Computed values

1. PdAu2F8 [P21/c], at T = 600 K: DFT-r2SCAN median group velocity of heat-carrying phonons along the direction of highest thermal conductivity 1.2 km s⁻¹, median relaxation time τ of the heat carriers in the direction of maximum thermal conductivity 4.5 ps